First-principles data

Q: What does DFT (PBEsol) give for Nb2TaN3 (P-6m2, No. 187)?
A: The atomic volume is 10.6 A^3/atom.

Task: estimate the rSCAN result for Pt4GeSn (P-6m2, No. 187).
Answer: density of states within about 0.2 eV of the Fermi energy 0.516 states/eV per atom

Q: What does SevenNet-l3i5 (machine-learned potential) give for A-type Sc2O3?
A: The energy per atom referenced to the R-3c structure is 92.32 meV per atom.

Task: estimate the DFT (PBEsol) result for LiIn2Sn (Fm-3m).
Answer: formation enthalpy -0.09 eV per atom

Task: estimate the PBE+D3(BJ) result for ZrHf2SiSe8 (Amm2, No. 38) (at a pressure of 1 GPa).
Answer: a-axis lattice constant 5.215 angstrom, b-axis length 7.405 angstrom, lattice constant c 14.89 angstrom, mass per unit volume 6.401 g cm⁻³, mean nearest-neighbour distance 2.512 angstrom and distance from hafnium to the closest atom in its first coordination shell 2.539 angstrom

Task: estimate the GFN1-xTB (tight binding) result for MoWS3Se (P3m1, No. 156) (biaxially strained by -1.2% in the (0001) plane) (remark: doubtful: it relaxed to a cell whose proportions differ from the given one's by over 8%).
Answer: computed lowest direct bandgap 1.751 eV

Task: estimate the vdW-DF-C09 result for wurtzite SiGe (-1.5% axial strain in the [11-20] direction).
Answer: atomic volume 21.6 A^3/atom

Task: estimate the PET-OMat-S (machine-learned potential) result for HgNa3 (Fm-3m, No. 225) (at a pressure of 4.5 GPa).
Answer: atomic volume 23.2 A^3/atom